formula, space group, system, theory, result
PtPdTe2Se2, P3m1, "S-for-Se substitution (next to 3 Pt), 25% S-doped", PBE, "near-Fermi-level density of states (DOS, window half-width ≈ 0.4 eV) 0.373 states/eV per atom"
CaAg2NI, P4/mmm, -, PBE, lattice constant a 4.533 Å; c lattice constant 5.056 Å; volumetric mass density 6.340 g/cm3; mean nearest-neighbour distance 2.507 Å; mean Ca–neighbor distance (2 nearest neighbors) 2.528 Å
tin germanide SnGe, P-3m1, -, optB88-vdW, "near-Fermi-level density of states (DOS, window half-width ≈ 0.4 eV) 0.070 states/eV per atom"
In3GaSe4, Pm, "sheet, 2 layers", r2SCAN+D3(BJ), electron effective mass 0.17 m₀